{"formula": "monoclinic SrY2Se2S2", "sg": "P2/m", "case": "1 + 1 superlattice", "xc": "MS2", "remark": "doubtful", "hole effective mass (harmonic mean over directions) [m0]": 0.616}
{"formula": "cubic KTaO3", "xc": "SCAN", "remark": "doubtful", "hole effective mass (harmonic mean over directions) [m0]": 1.463}
{"formula": "tetragonal ordered AlSb0.5As0.5", "sg": "P-42_1m", "case": "2 + 2 superlattice", "xc": "EV93", "hole effective mass (harmonic mean over directions) [m0]": 0.331, "median energy of optical transitions [eV]": 4.168}
{"formula": "rhombohedral CsKRbAu3As2", "sg": "R3m", "case": "1 + 1 superlattice", "xc": "OFR2", "hole effective mass (harmonic mean over directions) [m0]": 0.592}
{"formula": "CsRbMg2Sb2", "sg": "P4mm", "xc": "r²SCAN", "hole effective mass (harmonic mean over directions) [m0]": 0.529, "G_VRH [GPa]": 12.20, "Hill-averaged Young's modulus [GPa]": 30.39, "C11 [GPa]": 50.39, "C12 [GPa]": 6.74, "C13 [GPa]": 11.47}
{"formula": "Rb2InGaAs2H2", "sg": "P3m1", "case": "1 + 1 superlattice", "xc": "MS0", "hole effective mass (harmonic mean over directions) [m0]": 0.203}
{"formula": "rhombohedral TiPt2S6", "sg": "R-3", "xc": "r2SCAN+D3(BJ)", "remark": "doubtful", "hole effective mass (harmonic mean over directions) [m0]": 1.220}
{"formula": "monoclinic ordered Cd0.5Zn0.25Hg0.25S", "sg": "Pm", "case": "1 + 1 superlattice", "xc": "mBJ", "hole effective mass (harmonic mean over directions) [m0]": 0.525}
{"formula": "orthorhombic SnPbO2", "sg": "Pmn2_1", "case": "2 + 2 superlattice", "xc": "r2SCAN+rVV10", "hole effective mass (harmonic mean over directions) [m0]": 1.163}
{"formula": "Cs2PtH2", "sg": "I4/mmm", "xc": "PBEsol", "remark": "doubtful", "hole effective mass (harmonic mean over directions) [m0]": 1.038}
{"formula": "In2As2TeSSe4", "sg": "P3m1", "case": "1 + 1 superlattice", "xc": "MVS", "hole effective mass (harmonic mean over directions) [m0]": 0.738}
{"formula": "Ca2MoSeO8", "sg": "P2/c", "case": "2 + 2 superlattice", "xc": "SG4", "hole effective mass (harmonic mean over directions) [m0]": 2.340}
{"formula": "rhombohedral ordered LiLuPdSi0.5Ge0.5", "sg": "R3m", "case": "2 + 2 superlattice", "xc": "PBEsol", "hole effective mass (harmonic mean over directions) [m0]": 0.243}
{"formula": "tetragonal ordered MgS0.5Se0.25Te0.25", "sg": "P-4m2", "xc": "PBEsol", "hole effective mass (harmonic mean over directions) [m0]": 0.637}
{"formula": "monoclinic Li3AgH4Se2S2", "sg": "P2", "case": "2 + 2 superlattice", "xc": "LMBJ", "hole effective mass (harmonic mean over directions) [m0]": 2.124}
{"formula": "tetragonal BeAlGaTe4", "sg": "I-4", "case": "1 + 1 superlattice", "xc": "r²SCAN", "hole effective mass (harmonic mean over directions) [m0]": 0.307}